Computed values

Compound	Space group	System	Functional	Remark	Result
lead manganese chloride PbMn2Cl6	P-31m	(11-20) facet, 9.7 Å slab	DFT-LDA	-	EA 4.40 eV
W3NbS7Se	Cm	freestanding sheet, 2-layer-thick film	rev-vdW-DF2	-	N(E) within ~0.2 eV of EF 0.333 states/eV per atom
N5S5Cl	C2/c	As atom occupying a N lattice site (AsN) (site 1 of 3), 1-in-20 replacement	DFT-LDA	doubtful: it includes the strain energy of another functional's geometry	energy of substitution 0.58 eV
Zn3Se2Te	P63mc	(10-10) facet, 10.6 Å slab	r2SCAN meta-GGA	-	mean distance to the closest neighbouring atom 2.450 Å; geometric slab thickness excluding atomic radii 9.105 Å; separation of the closest pair of atoms 2.323 Å
bismuth indium nickel oxide BiInNi2O6	R3	Pb atom occupying a Bi lattice site (PbBi), 1-in-4 replacement	AM05+U	-	N(E) within ~0.4 eV of EF 0.316 states/eV per atom; electron spin polarization in an energy window around EF 46.69 %; net spin magnetisation per cell 9.484 μB; maximum spin magnetic moment on a single atom 1.636 μB
scandium vanadium oxide ScVO3	Pnma	(0 0 1) facet, 7.5 Å slab	r²SCAN+rVV10	-	EA 3.80 eV
intermetallic ScZr4In5	P4/mmm	-	PET-OMat-S (machine-learned potential)	without LO-TO splitting	maximum zone-center phonon frequency (no LO-TO splitting) 191 cm⁻¹
barium platinum arsenide BaPt3As	Cmcm	(1 0 0) facet, 12.7 Å slab	r2SCAN meta-GGA	-	N(E) within ~0.2 eV of EF 0.326 states/eV per atom